Mn3OsN (Pm-3m) | DFT-r2SCAN | largest atomic moment: 2.95 μB | magnetisation: 0.00 T | size of the spin polarisation at Fermi level: 0.0 % | lead of parallel spins over the best other order: -212 meV per magnetic atom